r2SCAN+rVV10 with HSE06 band edges gives monolayer α-In2Se3 (tetrahedral In down) on ZrC(100) (remark: this method failed a lab check: a barrier's change between two contacts, against spectra) a Schottky barrier height for electrons of 0.178 eV and a Schottky barrier height for holes of 1.359 eV.

r2SCAN+rVV10 with HSE06 band edges predicts that Mo(110) on a fluorite-structured BaF2(110) substrate has a Schottky barrier height for electrons of 2.70 eV.

r2SCAN with HSE06 band edges predicts that Pd2Si on Cd2SeTe(001) (remark: this method failed a lab check: a barrier's change between two contacts on one III–V crystal; this method failed a lab check: a barrier's change between two nitrides or other such compounds on Si or Ge) has a Schottky barrier height for electrons of 0.04 eV and a Schottky barrier height for holes of 1.05 eV.

r2SCAN+rVV10 with HSE06 band edges gives the ZrC(100)/HfSe2 monolayer junction (remark: this method failed a lab check: a barrier's change between two contacts, against spectra) a Schottky barrier height for electrons of 0.172 eV and a Schottky barrier height for holes of 0.964 eV.

r2SCAN+rVV10 with HSE06 band edges gives a film of CoSi(100) on CoO(100) (remark: this method failed a lab check: a barrier's change between two metals on one substrate) a Schottky barrier height for electrons of 1.76 eV and a Schottky barrier height for holes of 1.85 eV.

r2SCAN with HSE06 band edges predicts that ScSi on GaAs(110) (remark: this method failed a lab check: a barrier's change between two contacts on one III–V crystal; this method failed a lab check: a barrier's change between two nitrides or other such compounds on Si or Ge) has a Schottky barrier height for electrons of 0.48 eV and a Schottky barrier height for holes of 0.74 eV.

r2SCAN with HSE06 band edges gives PtSi/CdTe(001) (remark: this method failed a lab check: a barrier's change between two contacts on one III–V crystal; this method failed a lab check: a barrier's change between two nitrides or other such compounds on Si or Ge) a Schottky barrier height for electrons of 0.53 eV and a Schottky barrier height for holes of 0.72 eV.

r2SCAN with HSE06 band edges predicts that HfB2/3C-SiC(110) (remark: this method failed its lab check) has a Schottky barrier height for electrons of 0.82 eV and a Schottky barrier height for holes of 1.40 eV.

r2SCAN+rVV10 with HSE06 band edges gives the W(100)/HfS2 monolayer junction (remark: this method failed a lab check: a barrier's change between two contacts, against spectra) a Schottky barrier height for electrons of 0.409 eV and a Schottky barrier height for holes of 1.645 eV.

r2SCAN+rVV10 with HSE06 band edges gives a film of PdCoO2(0001) on B4C(010) (remark: this method failed a lab check: a barrier's change between two metals on one substrate) a Schottky barrier height for electrons of 2.37 eV and a Schottky barrier height for holes of 1.41 eV.

HSE06 predicts that zirconium substitution for nickel at the NiGe(010)/Ge(001) interface (1.55×10¹⁴ per cm²) (remark: another sort of site lies lower; a lone dopant may differ; an idealized interface; the same calculation in r2SCAN failed its lab check) has a barrier height for electrons (ΦB,n) of 0.67 eV and a hole barrier height of 0.08 eV.

r2SCAN+rVV10 with HSE06 band edges predicts that a film of CuAl2(110) on PbO(100) (remark: this method failed a lab check: a barrier's change between two metals on one substrate) has a Schottky barrier height for electrons of 0.41 eV and a Schottky barrier height for holes of 2.49 eV.

r2SCAN+rVV10 with HSE06 band edges predicts that monolayer SnS2 on Cd(10-10) (remark: this method failed a lab check: a barrier's change between two contacts, against spectra) has a Schottky barrier height for electrons of 0.142 eV and a Schottky barrier height for holes of 2.322 eV.

r2SCAN+rVV10 with HSE06 band edges gives Sn(100) on a wurtzite-structured GaN(10−10) substrate a Schottky barrier height for electrons of 0.96 eV.

r2SCAN with HSE06 band edges predicts that ScB2 on Si(001) (remark: this method failed its lab check) has a Schottky barrier height for electrons of 0.23 eV and a Schottky barrier height for holes of 0.89 eV.

r2SCAN with HSE06 band edges predicts that FePt3/3C-SiC(110) (remark: this method failed its lab check) has a Schottky barrier height for electrons of 0.62 eV and a Schottky barrier height for holes of 1.60 eV.